Computed values

Q: What does r²SCAN+rVV10 give for the reaction Ru(C5H5)(CO)2* + H2 → RuH(C5H5)(CO)2* + H* (with that H on an atom that held the fragment) on β-Si3N4(0001) with 6.0 OH and 6.0 NH per nm², carrying the product of O-H* + RuCpEt(CO)2 → O-Ru(C5H5)(CO)2* + C2H6 (in-plane cell area 1.50 nm²) (remark: not checked against measurements; the slab has a lower form)?
A: The activation energy Ea referenced to the adsorbed state is 1.45 eV and the energy of the transition state with respect to the separated reactants is 1.37 eV.

Task: estimate the optB88-vdW//r²SCAN+rVV10 result for the reaction [C5H4N]H* + Ru(EtCp)2 → [C5H4N]Ru(EtCp)* + EtCpH (Ru(EtCp)2 = bis(ethylcyclopentadienyl)ruthenium) at a full inhibitor layer of pyridine (bound by pyridine → C5H4N* + H*; 2.0 per nm²) on a-MoO3 surface (4.1 OH nm⁻²) representing the native oxide of molybdenum (in-plane cell area 1.46 nm²) (remark: not checked against measurements; a structure isn't fully relaxed; from a constrained structure, not a true saddle; its electronic state is in doubt; one patch of a glass that a learned potential made).
Answer: energy of the transition state with respect to the separated reactants 1.80 eV and activation energy Ea referenced to the adsorbed state 3.14 eV

Q: What does transition-state theory on r²SCAN+rVV10 give for tetrakis(dimethylamido)hafnium adsorbed on a full inhibitor layer of (dimethylamino)trimethylsilane (bound by SiMe3(NMe2) → SiC3H9* + C2H6N*; 1.1 per nm²), less one molecule per cell, on O-precovered Ru(0001) (θ = 0.25 ML, hcp hollows, 2×2 structure) (in-plane cell area 1.76 nm²) (remark: not checked against measurements; with estimated vibrations)?
A: The activation energy for molecular desorption from the Arrhenius equation at 250 °C is 2.95 eV, the lg(A/s⁻¹) for desorption of the undissociated molecule, T = 250 °C is 22.5, the base-10 logarithm of the rate constant for desorption of the intact molecule in s⁻¹ at 150 °C is -12.7, the base-10 logarithm of the rate constant for desorption of the intact molecule in s⁻¹ at 250 °C is -5.9 and the base-10 logarithm of the rate constant for desorption of the intact molecule in s⁻¹ at 350 °C is -1.4.

Task: estimate the transition-state theory on r²SCAN+rVV10 result for the reaction [C6H5O3P]H* + HfCl4 → [C6H5O3P]HfCl3* + HCl at a full inhibitor layer of phenylphosphonic acid (bound by PhPO3H2 + OH* → PC6H6O3* + H2O; 3.4 per nm²), less one molecule per cell, on amorphous SiO2 with 4.1 OH/nm² (1.45 nm² surface unit cell, gas-phase pressure of 10 Pa) (remark: not checked against measurements; from a constrained structure, not a true saddle; one patch of a glass that a learned potential made; the constraint may raise the top; the products lie above the transition state; the slab has a lower form; with estimated vibrations).
Answer: log10 of the site-normalised net rate (s⁻¹) at 150 °C, parallel reactions not considered 4.2, log10 of the site-normalised net rate (s⁻¹) at 250 °C, parallel reactions not considered 4.1 and log10 of the site-normalised net rate (s⁻¹) at 350 °C, parallel reactions not considered 4.1

Q: What does optB88-vdW//r²SCAN+rVV10 give for the reaction [C6H5N]H* + HfCl4 → [C6H5N]HfCl3* + HCl at a full inhibitor layer of aniline (bound by aniline → C6H6N* + ½ H2; 2.7 per nm²), less one molecule per cell, on clean (110) facet of W (in-plane cell area 1.48 nm²) (remark: not checked against measurements)?
A: The ΔE_rxn (separated reactants → separated products) is -0.81 eV.

Q: What does transition-state theory on HSE06-D3(BJ)//r²SCAN+rVV10 give for HfCl4 adsorbed on a full inhibitor layer of aniline (bound by aniline → aniline*; 3.3 per nm²), less one molecule per cell, on non-crystalline HfO2 with an areal fluorine density of 6.7 atoms nm⁻² (in-plane cell area 1.19 nm²) (remark: not checked against measurements; it binds more strongly between the inhibitors; one patch of a glass that a learned potential made; the slab has a lower form; with estimated vibrations)?
A: The activation energy for molecular desorption from the Arrhenius equation at 250 °C is 1.59 eV, the base-10 logarithm of the rate constant for desorption of the intact molecule in s⁻¹ at 150 °C is -1.0, the base-10 logarithm of the rate constant for desorption of the intact molecule in s⁻¹ at 250 °C is 2.6 and the base-10 logarithm of the rate constant for desorption of the intact molecule in s⁻¹ at 350 °C is 5.1.

Task: estimate the r²SCAN+rVV10 result for the reaction Ru(PhEt)(Et-chd) → C16H21Ru* + H* (by C-H scission, with further changes of bonds; Ru(PhEt)(Et-chd) = (1-ethyl-1,4-cyclohexadiene)(ethylbenzene)ruthenium) on bare C54-TiSi2(001) (1.57 nm² cell) (remark: this method missed its lab check on barriers; a lower path may exist; crowded by its periodic images; other bonds change too; the slab has a lower form).
Answer: energy of the transition state with respect to the separated reactants -2.69 eV

Task: estimate the transition-state theory on rev-vdW-DF2//r²SCAN+rVV10 result for the reaction Si-H* + MoOCl4 → Si-Cl* + MoHOCl3 on dimerized Si(100)-(2×1) surface saturated with one H atom per dimer atom (1.18 nm² surface unit cell, gas-phase pressure of 10 Pa) (remark: this method missed its lab check on sticking probabilities; an electron probably moves on adsorption).
Answer: log10 of the site-normalised net rate (s⁻¹) at 150 °C, parallel reactions not considered -2.1, log10 of the site-normalised net rate (s⁻¹) at 250 °C, parallel reactions not considered -1.8, log10 of the site-normalised net rate (s⁻¹) at 350 °C, parallel reactions not considered -1.6 and log10 of the site-normalised net rate (s⁻¹) at 450 °C, parallel reactions not considered -1.4

Task: estimate the transition-state theory on optB88-vdW//r²SCAN+rVV10 result for tricarbonyl(trimethylenemethane)ruthenium adsorbed on a full inhibitor layer of (dimethylamino)dimethyl(octyl)silane (bound by SiMe2(nOct)(NMe2) → SiC12H28N* + ½ H2; 1.1 per nm²) on TiN (100), bare (in-plane cell area 1.78 nm²) (remark: not checked against measurements; with estimated vibrations).
Answer: base-10 logarithm of the rate constant for desorption of the intact molecule in s⁻¹ at 150 °C 10.8, base-10 logarithm of the rate constant for desorption of the intact molecule in s⁻¹ at 250 °C 12.1 and base-10 logarithm of the rate constant for desorption of the intact molecule in s⁻¹ at 350 °C 13.0

Task: estimate the transition-state theory on optB88-vdW//r²SCAN+rVV10 result for the reaction MoCl5 → MoCl4* + Cl* at a full inhibitor layer of butanal (bound by butanal → C4H7O* + ½ H2; 6.1 per nm²) on clean (0001) facet of Co (1.47 nm² surface unit cell, gas-phase pressure of 10 Pa) (remark: not checked against measurements; a product has no bond to the surface, and might desorb; an unconfirmed saddle; the inhibitors move aside, over an unknown barrier; with estimated vibrations).
Answer: log10 of the backward rate constant (s⁻¹) at 400 °C -3.2

Task: estimate the rev-vdW-DF2//r²SCAN+rVV10 result for the reaction CoCp(CO)2 → Co(C5H5)(CO)* + CO* (CoCp(CO)2 = dicarbonyl(cyclopentadienyl)cobalt) at a full inhibitor layer of aniline (bound by aniline → C6H6N* + ½ H2; 5.4 per nm²), less one molecule per cell, on clean (111) facet of Cu (in-plane cell area 1.48 nm²) (remark: not checked against measurements; the top may be a constrained point on the way into the layer).
Answer: energy of the transition state with respect to the separated reactants 2.39 eV and change in transition-state energy due to the inhibitor (inhibited − uninhibited, most favorable site on each) 2.99 eV

Q: What does rev-vdW-DF2//r²SCAN+rVV10 give for H2O adsorbed on a full inhibitor layer of acetylacetone (enol) (bound by Hacac → C5H7O2* + ½ H2; 2.4 per nm²) on bare Pt(111) (1.67 nm² cell) (remark: r2SCAN+rVV10 missed its lab check on layers' densities and losses)?
A: The non-dissociative adsorption energy (negative if bound) is -0.33 eV.

Task: estimate the rev-vdW-DF2//r²SCAN+rVV10 result for the reaction MoF6 → MoF4* + F* + F* at a full inhibitor layer of 3-hexyne (bound by hexyne → C6H9* + ½ H2; 3.3 per nm²) on bare Mo(110) (1.54 nm² cell) (remark: not checked against measurements; the inhibitors move aside, over an unknown barrier; the top is only an upper limit; the top may be a constrained point on the way into the layer).
Answer: energy of the transition state with respect to the separated reactants 0.24 eV

Q: What does HSE06-D3(BJ)//r²SCAN+rVV10 give for the reaction C4H10O3P* + H2O → BuPO3H2 + OH* at a full inhibitor layer of butylphosphonic acid (bound by BuPO3H2 + OH* → PC4H10O3* + H2O; 1.4 per nm²) on amorphous WO3 with 4.1 × 10¹⁴ OH/cm² (model of W native oxide) (in-plane cell area 1.46 nm²) (remark: r2SCAN+rVV10 missed its lab check on layers' densities and losses; an approximate top, which may be no true saddle; an unconfirmed saddle; one patch of a glass that a learned potential made)?
A: The activation energy Ea referenced to the adsorbed state is 1.85 eV and the energy of the transition state with respect to the separated reactants is 1.26 eV.

Q: What does transition-state theory on rev-vdW-DF2//r²SCAN+rVV10 give for the reaction [C6H6N]* + MoCl5 → Cl* + [C6H6N]MoCl4 at a full inhibitor layer of aniline (bound by aniline + OH* → C6H6N* + H2O; 3.3 per nm²) on (0001) facet of hexagonal La2O3 bearing 10.0 hydroxyl (OH) groups per square nanometer (1.20 nm² surface unit cell, gas-phase pressure of 10 Pa) (remark: not checked against measurements; from a constrained structure, not a true saddle; other bonds change too; the adsorbed precursor is ionized, so this holds only at about one per cell; the constraint may raise the top; the slab has a lower form; the surface has many forms, and lower ones may exist; with estimated vibrations)?
A: The log10 of the site-normalised net rate (s⁻¹) at 250 °C, parallel reactions not considered is 2.0, the log10 of the site-normalised net rate (s⁻¹) at 400 °C, parallel reactions not considered is 1.2 and the log10 of the site-normalised net rate (s⁻¹) at 550 °C, parallel reactions not considered is 0.7.

Q: What does r²SCAN+rVV10 give for bis(ethylcyclopentadienyl)ruthenium adsorbed on a full inhibitor layer of bis(dimethylamino)dimethylsilane (bound by SiMe2(NMe2)2 + H* → SiC4H12N* + C2H7N; 1.9 per nm²) on disordered RuO2 layer on Ru(0001), with 3.8 OH per nm² (a model of ruthenium's native oxide) (in-plane cell area 1.57 nm²) (remark: not checked against measurements; one patch of a glass that a learned potential made)?
A: The non-dissociative adsorption energy (negative if bound) is -0.83 eV.

Task: estimate the r²SCAN+rVV10 result for the reaction HfCl4 → HfCl3* + Cl* at a full inhibitor layer of (dimethylamino)trimethylsilane (bound by SiMe3(NMe2) → SiC5H14N* + ½ H2; 1.9 per nm²), less one molecule per cell, on bare cubic TaN(100), distorted (in-plane cell area 1.54 nm²) (remark: its electronic state is in doubt; the ideal slab's distortion is peculiar to this cell).
Answer: q_Bader of the reacting Ta atom at the transition state 1.55 e, q_Bader of the reacting N atom at the transition state -1.59 e, q_Bader of the reacting Hf atom at the transition state 2.12 e and q_Bader of the reacting Cl atom at the transition state -0.71 e

Q: What does r²SCAN+rVV10 give for the reaction [C6H6N]* + MoCl5 → Cl* + [C6H6N]MoCl4 at a full inhibitor layer of aniline (bound by aniline → C6H6N* + H*; 3.6 per nm²) on bare CoSi2(111), ending in a Si-Co-Si trilayer (1.10 nm² cell) (remark: not checked against measurements)?
A: The reaction energy to the adsorbed products, relative to the separated reactants is 0.35 eV and the ΔE_rxn (separated reactants → separated products) is 0.03 eV.

Q: What does transition-state theory on rev-vdW-DF2//r²SCAN+rVV10 give for the reaction Hf(NMe2)4 → C8H23HfN4* + H* (by C-H scission; Hf(NMe2)4 = tetrakis(dimethylamido)hafnium) at a full inhibitor layer of aniline (bound by aniline → C6H6N* + ½ H2; 3.4 per nm²) on bare WC(0001), W termination (0.88 nm² surface unit cell, gas-phase pressure of 10 Pa) (remark: not checked against measurements; crowded by its periodic images; from a constrained structure, not a true saddle; the final products' energy is unknown; the layer has a lower form; with estimated vibrations)?
A: The log10 of the site-normalised net rate (s⁻¹) at 150 °C, parallel reactions not considered is -21.6, the log10 of the site-normalised net rate (s⁻¹) at 250 °C, parallel reactions not considered is -18.8 and the log10 of the site-normalised net rate (s⁻¹) at 350 °C, parallel reactions not considered is -16.9.

Q: What does HSE06-D3(BJ)//r²SCAN+rVV10 give for HfCl4 adsorbed on a full inhibitor layer of 3-hexyne (bound by hexyne + H* → C6H11*; 2.8 per nm²), less one molecule per cell, on wz-CoO(0001) with 5.7 bridging OH nm⁻², as a model of the native oxide on cobalt (in-plane cell area 1.40 nm²) (remark: not checked against measurements; includes a rearrangement of the surface)?
A: The non-dissociative adsorption energy (negative if bound) is -3.36 eV.

Task: estimate the transition-state theory on r²SCAN+rVV10 result for the reaction [C6H6N]H* + Ru(EtCp)2 → [C6H6N]Ru(EtCp)* + EtCpH (Ru(EtCp)2 = bis(ethylcyclopentadienyl)ruthenium) at a full inhibitor layer of aniline (bound by aniline → aniline*; 0.9 per nm²) on non-crystalline Al2O3 with an areal fluorine density of 7.2 atoms nm⁻² (1.11 nm² surface unit cell, gas-phase pressure of 10 Pa) (remark: not checked against measurements; one patch of a glass that a learned potential made; the separated products may be too high; the slab has a lower form; with estimated vibrations).
Answer: Ea for desorption of the gaseous product (Arrhenius, 250 °C) 1.03 eV, log10 of the frequency factor for desorption of the gaseous product in s⁻¹ at 250 °C 18.1 and log10 of the desorption rate constant of the gaseous product in s⁻¹ at 250 °C 8.1

Task: estimate the transition-state theory on r²SCAN+rVV10 result for the reaction Ru(EtCp)2 → C14H17Ru* + H* (by C-H scission; Ru(EtCp)2 = bis(ethylcyclopentadienyl)ruthenium) at a full inhibitor layer of butanethiol (bound by BuSH → C4H9S* + ½ H2; 6.5 per nm²) on bare NiAl(110) (0.92 nm² cell, gas at 10 Pa) (remark: not checked against measurements; a surface atom is drawn up, over an unknown barrier; an inhibitor lifts off the surface, over an unknown barrier; crowded by its periodic images; from a constrained structure, not a true saddle; includes a rearrangement of the surface; its electronic state is in doubt; the final products' energy is unknown; with estimated vibrations).
Answer: log10 of the site-normalised net rate (s⁻¹) at 150 °C, parallel reactions not considered -33.7, log10 of the site-normalised net rate (s⁻¹) at 250 °C, parallel reactions not considered -27.3 and log10 of the site-normalised net rate (s⁻¹) at 350 °C, parallel reactions not considered -23.0